DFT results

crystal & space group & system & method & quadrupole coupling constant C$_{Q}$(²⁷Al) [MHz] & N↑ − N↓ in the atom's Voronoi cell [electrons] \\
\hline
wurtzite aluminum nitride & P6$_{3}$mc & point defect $\mathrm{Mo_{Al}}$, charge +2, spin 1/2, about Cs symmetry, nucleus: Al with 4 N at 1.86 to 1.94 Å, 3.21 Å from the atom with the most spin, mean of 2 alike & DD-PBE0 on HSE06 geometries & 6.97 & 0.008 \\